{"formula": "diamond cubic silicon", "case": "Cd_Si defect, charge +1, spin 3/2, about Td symmetry, nucleus: Si with 4 Si at 2.33 to 2.36 Å, 3.89 Å from the atom with the most spin, mean of 12 alike", "xc": "HSE06", "remark": "the isotropic part lacks core polarization", "isotropic ²⁹Si hyperfine coupling a [MHz]": 1.04, "axial ²⁹Si hyperfine coupling b (A∥ = a + 2b) [MHz]": -1.21}
{"formula": "amorphous SiO2 with 4.1 OH per nm²", "case": "MoCl5 adsorbed on a full inhibitor layer of 1,3-diisopropylimidazol-2-ylidene (bound by IiPr + H* → C9H17N2*; 0.7 per nm²), 1.45 nm² cell", "xc": "transition-state theory on r2SCAN+rVV10", "remark": "not checked against measurements; one patch of a glass that a learned potential made; the slab has a lower form; with estimated vibrations", "Arrhenius activation energy of molecular desorption (400 °C) [eV]": 2.34, "log10 of the prefactor of molecular desorption in s⁻¹ (400 °C)": 19.0, "log10 of the rate constant of molecular desorption in s⁻¹ (250 °C)": -3.5, "log10 of the rate constant of molecular desorption in s⁻¹ (400 °C)": 1.5, "log10 of the rate constant of molecular desorption in s⁻¹ (550 °C)": 4.7}
{"formula": "magnesium oxide (MgO)", "sg": "Fm-3m", "case": "in tension along [111], other stresses relaxed", "xc": "r2SCAN", "distance between the Mg-O neighbours that the load stretches most (at 0% tensile strain) [Å]": 2.098, "distance between the Mg-O neighbours that the load stretches most (at 1% tensile strain) [Å]": 2.103, "distance between the Mg-O neighbours that the load stretches most (at 2.5% tensile strain) [Å]": 2.111, "distance between the Mg-O neighbours that the load stretches most (at 5% tensile strain) [Å]": 2.126, "distance between the Mg-O neighbours that the load stretches most (at 7.5% tensile strain) [Å]": 2.142, "distance between the Mg-O neighbours that the load stretches most (at 10% tensile strain) [Å]": 2.160}
{"formula": "interstitial O in amorphous Ga-Zn oxide (Ga:Zn = 1:5)", "case": "at a site where it rests at charge 0 as a peroxide ion, with O bonded to Zn at 2.03 Å, Zn at 2.04 Å, Zn at 2.06 Å, and O bonded to Zn at 1.93 Å, Zn at 2.10 Å, Fermi level at the conduction band minimum, against ½O2", "xc": "HSE06", "remark": "a learned potential made the glass; not checked against measurements, and a related check on crystals missed; one site in one model", "formation energy (charge 0) [eV]": 0.65, "formation energy (charge -2) [eV]": -1.21}